Calculated properties

HSE06 predicts that CuF2 in P42/mnm has a net magnetic moment of 0.3 μB/atom. PBEsol gives LiSeAsS in Pm, monoclinic an elastic Debye temperature of 292.3 K and a median energy of the optical transitions of 1.380 eV. PET-OMat-S (machine-learned potential) predicts that BaCo2Ga2 in I4/mmm has a formation energy of -0.2 eV/atom. LDA gives Ir$_3$Sn in Pm$\bar{3}$m, cubic (remark: doubtful: it includes the strain energy of another functional's geometry) a formation energy of 0.1 eV/atom. LDA gives NbMoSe$_4$ in R3m, rhombohedral ((1,1) superlattice) (remark: doubtful: it includes the strain energy of another functional's geometry) a formation energy of -0.8 eV/atom. AM05+U gives U2SOTe2 in P-4m2 (1 + 1 superlattice) a net magnetic moment of 0.7 μB/atom. SCAN gives Rb$_2$SrCaP$_2$ in P$\bar{4}$m2, tetragonal a volume of 35 Å³/atom. PBEsol predicts that HfTiFe$_4$Al$_2$ in P4/nmm, tetragonal ((2,2) superlattice) has a formation energy of -0.5 eV/atom. LDA gives NaCl-type HgTe a density of states within about 0.4 eV of the Fermi level of 0.501 states/eV per atom. HSE06+D3 predicts that GaBiSe in C2/m, monoclinic has a computed band gap of 0.8 eV. mBEEF predicts that ScIr3B2 in P6/mmm (remark: doubtful: it includes the strain energy of another functional's geometry) has a formation energy of -0.6 eV/atom. SevenNet-l3i5 (machine-learned potential) predicts that InGaAl2N3P in R3m (2 + 2 superlattice) has a volume of 14 Å³/atom. PET-MAD-S 1.6 (machine-learned potential) predicts that Pt$_2$In$_3$Ga in Pn$\bar{3}$m, cubic has a formation energy of -0.6 eV/atom. r2SCAN+rVV10 gives SrLaRh in Cmcm a density of states within about 0.4 eV of the Fermi level of 0.701 states/eV per atom. OFR2 predicts that MgAlB$_4$ in P6/mmm, hexagonal ((2,2) superlattice) has a density of states within about 0.4 eV of the Fermi level of 0.108 states/eV per atom. HSE06 gives Zn$_4$S$_2$SeTe in P$\bar{4}$m2, tetragonal a formation energy of -0.8 eV/atom. LDA predicts that SiGeS$_2$Se$_2$ in C2/m, monoclinic ((1,1) superlattice) has a hole mass (harmonic mean over directions) of 1.431 m_e. PBEsol predicts that La2PdPtGe4 in Amm2 (1 + 1 superlattice) has a volume of 21 Å³/atom. r2SCAN gives BaSrCu$_2$Si$_4$ in C2/m, monoclinic ((2,2) superlattice) a density of 4.752 g/cm³, a mean distance to the nearest neighbour of 2.605 Å, a lattice constant a of 17.70 Å, a lattice constant b of 4.484 Å, a lattice constant c of 8.178 Å and a β of the conventional cell of 90.03 °. PET-OMat-S (machine-learned potential) gives LiCuAl2Se4 in I-4 a shear modulus (Hill average) of 23.41 GPa, a Young's modulus (Hill average) of 60.78 GPa, an elastic constant C11 of 70.15 GPa, an elastic constant C12 of 37.77 GPa, an elastic constant C13 of 41.35 GPa and an elastic constant C33 of 70.62 GPa. LDA predicts that ZrWSe$_4$ in Cm, monoclinic has a density of states within about 0.4 eV of the Fermi level of 0.562 states/eV per atom. PBEsol predicts that GeHfO$_3$ in R3m, rhombohedral has a hole mass (harmonic mean over directions) of 1.360 m_e. vdW-DF gives Ti6TlInN2 in P4/mmm (1 + 1 superlattice) a density of states within about 0.4 eV of the Fermi level of 1.077 states/eV per atom. PET-MAD-S 1.6 (machine-learned potential) predicts that Y$_2$Ag$_2$SiGe in P$\bar{3}$m1, trigonal ((2,2) superlattice) has a bulk modulus of 83 GPa.